the reaction H2* → 2 H* on Si-terminated tetragonal WSi2(112) precovered with 9.6 Cl per nm², 1.24 nm² cell by harmonic transition-state theory on rev-vdW-DF2 (remark: this method missed its lab check on clean surfaces' barriers; the surface itself rearranges; the layer rearranges into a lower form than its reference; the barrier may be far too high, as the path may not begin at the reactant's lowest pose; the saddle has no imaginary mode on a rigid slab; counts from the reactant's rearranged layer; the search may have missed a lower arrangement of the layer; may include a further rebuilding of the surface; DFT didn't follow the whole path) → common logarithm of the rate constant of the back reaction in s⁻¹ per site, at 300 °C and unit coverages 6.6
elementary step CH2CO* + * → CHCO* + H* on Cu(111) by harmonic transition-state theory on r²SCAN+rVV10//rev-vdW-DF2 (remark: the same calculation in rev-vdW-DF2 missed its lab check on barriers) → lg(k_fwd/s⁻¹) at 200 °C 5.1, lg(k_fwd/s⁻¹) at 300 °C 6.4, lg(k_fwd/s⁻¹) at 400 °C 7.4, common logarithm of the rate constant of the back reaction in s⁻¹ per site, at 300 °C and unit coverages 3.4, log₁₀ of the surface reaction probability per collision from the gas phase at 300 °C -4.8
reaction Rh(MeCp)(chd)* → Rh(cyclo[CH2CHCHCHCHCH])(MeCp)* + H* on Rh(211) precovered with 11.2 H per nm², 1.78 nm² cell, chd: 1,3-cyclohexadiene by rev-vdW-DF2 (remark: this method missed its lab check on clean surfaces' barriers; the barrier may be too low, as DFT didn't follow the whole path; DFT didn't follow the whole path) → apparent activation energy relative to the gas-phase reactant -2.15 eV
hafnium(IV) oxide (HfO2) (Pca21, #29), Sc dopant on a Hf site, N↑ − N↓ equivalent to 1 μB at q = 0 and 0 μB at q = -1 by DD-r²SCAN (remark: the same atoms are lower as another defect; such values missed their lab check) → vertical luminescence energy for conduction-band electron capture, initial defect charge 0 4.34 eV, optical ionization energy (vertical) for hole detrapping from charge 0 2.53 eV
H interstitial in amorphous SnO2 by HSE06 (remark: a learned potential made the glass; not checked against measurements; the RPA puts such levels lower in energy) → sample-to-sample spread (1σ) in the +1/-1 transition level, with each charge at its most stable site and only the hydride form at charge -1 0.07 eV
amorphous oxide with a metal composition of In:Ga:Zn = 1:4:1, O atom (bonded to 2 Ga and 1 Zn; 3.78 Å from the defect) at interstitial H (charge -1; as H on metal; nearest metals In at 1.9 Å, In at 2.1 Å, Ga at 2.8 Å, In at 3.0 Å and Ga at 3.0 Å) by LAK on r²SCAN geometries (remark: such values missed their lab check; a learned potential made the glass; usually not the lowest form at this charge) → C_Q (e²qQ/h) of ¹⁷O 3.72 MHz
Si3Ge (P-4m2) with Tl on 1.04% of the Si sites (3.8×10²⁰ cm⁻³), ordered alloy, periodic array of neutral dopants, site beside 2 Si and 2 Ge, at the undoped r2SCAN lattice, site symmetry mm2, no spin-orbit coupling by r2SCAN (remark: not checked against measurements; another form is close in energy, and other methods may prefer it) → unfolded-band spectral weight at k_F 65 %, site-projected band weight on Tl (Fermi surface) 8.6 %, host band weight on the substitution site before doping (at the Fermi surface) 0.7 %
O interstitial near the a-Al2O3/β-Ga2O3(-201) interface, 0.7 Å into the β-Ga2O3 from interface 1, bonded to 3 Ga at charge +1, bonded to 3 Ga at charge -2, Fermi level at the VBM of β-Ga2O3, against O2 molecules by HSE06 (remark: one site in one model; its depth differs with its charge; not checked against measurements) → ΔH_f (q = -1) 5.79 eV